We ran r2SCAN on r2SCAN+rVV10 geometries on a C atom (in a molecule with no bond to the surface; bonded to 2 H, C and Si) of intact adsorbed (3-aminopropyl)triethoxysilane on CH3-terminated amorphous SiO2 (4.1 Si-CH3 nm⁻²) (adsorbed at a surface density of 0.69 × 10¹⁴ per cm²) (remark: one small patch, and a learned potential made the glass) and found that its Bader charge of C (ground state) is -0.73 e, its Bader charge of C (with the core hole, counting its charge) is -1.39 e and its adsorbate's gain of Bader electrons with the core hole (which overstates the charge transfer) is 0.06.